Calculated properties

Compound  Case  Theory  Remark  Result
Mn_6 cluster on α-cristobalite SiO<sub>2</sub>(101) functionalized with F at 4.9 per nm²  most stable cluster geometry obtained, surface reaction not included  rev-vdW-DF2  the same calculation in r2SCAN+rVV10 missed its lab check; rests on an intact structure that is metastable against reacting with the surface; its magnetic state differs between methods  binding energy per atom against isolated adatoms (positive if bound) 1.54 eV; energy to detach one atom as an isolated adatom 2.34 eV; binding energy per atom against free atoms (positive if bound) 1.68 eV; energy to split into adsorbed clusters of 4 and 2 atoms 4.06 eV; energy to split into adsorbed clusters of 3 and 3 atoms 3.81 eV
Ti_2 on bare wz-ZnO(10-10)  lowest-energy isomer located, incl. any surface reaction  rev-vdW-DF2  the same calculation in r2SCAN+rVV10 missed its lab check; may include a change of the surface itself; an atom lies within the surface; it reacts with the surface, and a lower structure may well be missing  binding energy per atom against isolated adatoms (positive if bound) -0.06 eV; energy per atom relative to the bulk metal -2.89 eV
a 2-atom Ni cluster on bare RuO2(110)  lowest form found, unreacted with the surface  RPBE  the same calculation in r2SCAN+rVV10 missed its lab check; rests on an intact structure that is metastable against reacting with the surface; the slab's magnetism may be an artefact  binding energy per atom against isolated adatoms (positive if bound) 0.19 eV; energy to detach one atom as an isolated adatom 0.39 eV; energy per atom relative to the bulk metal 1.31 eV; binding energy per atom against free atoms (positive if bound) 2.82 eV
5-atom Sb cluster on TiN(111) terminated by a complete NH layer at the positions of the next N layer  most stable cluster geometry obtained, surface reaction not included  PBEsol  the same calculation in r2SCAN+rVV10 missed its lab check; the intact adatom is only metastable; an idealized termination  binding energy per atom against isolated adatoms (positive if bound) 1.43 eV; energy to detach one atom as an isolated adatom 1.04 eV
4-atom Sn cluster on the Ag(111) surface  most stable cluster geometry obtained, surface reaction not included  r²SCAN+rVV10  this method missed its lab check  binding energy per atom against isolated adatoms (positive if bound) 0.62 eV; energy to detach one atom as an isolated adatom 0.78 eV; binding energy per atom against free atoms (positive if bound) 3.59 eV; energy to split into adsorbed clusters of 2 and 2 atoms 0.99 eV
6-atom Nb cluster on the bare RuAl(110) surface  most stable cluster geometry obtained, surface reaction not included  r²SCAN+rVV10  this method missed its lab check; the program warned about an electronic state; the slab's magnetism may be an artefact  binding energy per atom against isolated adatoms (positive if bound) 0.03 eV; energy to detach one atom as an isolated adatom -0.05 eV; energy per atom relative to the bulk metal 0.40 eV; binding energy per atom against free atoms (positive if bound) 6.35 eV; energy to split into adsorbed clusters of 4 and 2 atoms 0.72 eV; energy to split into adsorbed clusters of 3 and 3 atoms 0.78 eV
adsorbed 2-atom W cluster on hydroxylated monoclinic-phase HfO<sub>2</sub>(-111) carrying 2.3 terminal and 2.3 bridging OH per nm²  most stable cluster geometry obtained, surface reaction not included  rev-vdW-DF2  the same calculation in r2SCAN+rVV10 missed its lab check; rests on an intact structure that is metastable against reacting with the surface  binding energy per atom against isolated adatoms (positive if bound) 1.48 eV; energy to detach one atom as an isolated adatom 2.96 eV; energy per atom relative to the bulk metal 4.57 eV; binding energy per atom against free atoms (positive if bound) 4.17 eV
Ta_6 cluster supported on a WS<sub>2</sub> monolayer  most stable cluster geometry obtained, surface reaction not included  rev-vdW-DF2  the same calculation in r2SCAN+rVV10 missed its lab check; the intact adatom is only metastable; rests on an intact structure that is metastable against reacting with the surface  binding energy per atom against isolated adatoms (positive if bound) 3.49 eV; energy to detach one atom as an isolated adatom 4.96 eV
a 3-atom Ru cluster on fluorinated α-Al2O3(0001), with 15.3 bridging F per nm²  lowest form found, unreacted with the surface  r²SCAN+rVV10  this method missed its lab check; a lower structure may have been missed  binding energy per atom against isolated adatoms (positive if bound) 2.18 eV; energy to detach one atom as an isolated adatom 3.74 eV; energy per atom relative to the bulk metal 4.32 eV; binding energy per atom against free atoms (positive if bound) 2.35 eV
Bi_2/TiO<sub>2</sub>(110) (rutile, clean surface)  most stable cluster geometry obtained, surface reaction not included  PBEsol  the same calculation in r2SCAN+rVV10 missed its lab check; depends on the slab's thickness  binding energy per atom against isolated adatoms (positive if bound) 0.87 eV; energy to detach one atom as an isolated adatom 1.74 eV; binding energy per atom against free atoms (positive if bound) 1.91 eV
supported cluster of 4 indium atoms on bare β-Si<sub>3</sub>N<sub>4</sub>(0001)  most stable cluster geometry obtained, surface reaction not included  PBEsol  the same calculation in r2SCAN+rVV10 missed its lab check; the surface is metastable, as it has a lower form  binding energy per atom against isolated adatoms (positive if bound) 0.29 eV; energy to detach one atom as an isolated adatom 0.70 eV; binding energy per atom against free atoms (positive if bound) 3.25 eV; energy to split into adsorbed clusters of 2 and 2 atoms -0.56 eV
3-atom Mn cluster on the Al(111) surface  most stable cluster geometry obtained, surface reaction not included  RPBE  the same calculation in r2SCAN+rVV10 missed its lab check  binding energy per atom against isolated adatoms (positive if bound) 0.47 eV; binding energy per atom against free atoms (positive if bound) 2.32 eV
Sn_5 on ML 1T-PtSe<sub>2</sub>  most stable cluster geometry obtained, surface reaction not included  PBEsol  the same calculation in r2SCAN+rVV10 missed its lab check  binding energy per atom against isolated adatoms (positive if bound) 0.97 eV; energy to detach one atom as an isolated adatom 1.42 eV; energy to split into adsorbed clusters of 3 and 2 atoms 1.98 eV
a 4-atom Al cluster on monolayer MoSe2  lowest form found, unreacted with the surface  HSE06+D3(BJ)//r²SCAN+rVV10  the same calculation in r2SCAN+rVV10 missed its lab check  binding energy per atom against isolated adatoms (positive if bound) 0.53 eV; binding energy per atom against free atoms (positive if bound) 2.19 eV; energy to split into adsorbed clusters of 2 and 2 atoms 2.00 eV
a 5-atom Fe cluster on monolayer h-BN  lowest form found, unreacted with the surface  PBEsol  the same calculation in r2SCAN+rVV10 missed its lab check  binding energy per atom against isolated adatoms (positive if bound) 2.45 eV; energy to detach one atom as an isolated adatom 3.72 eV; energy per atom relative to the bulk metal 2.64 eV; binding energy per atom against free atoms (positive if bound) 3.01 eV; energy to split into adsorbed clusters of 3 and 2 atoms 3.75 eV
3-atom Sn cluster on the bare TaC(100) surface  most stable cluster geometry obtained, surface reaction not included  r²SCAN+rVV10  this method missed its lab check  binding energy per atom against isolated adatoms (positive if bound) 0.02 eV; energy to detach one atom as an isolated adatom -0.02 eV; binding energy per atom against free atoms (positive if bound) 3.71 eV